Simulation summary

At the HSE06 level, the (112̄0) Lu₂Te₃ surface (#148) (11.0 Å thin film) shows a calculated band gap of 1.80 eV.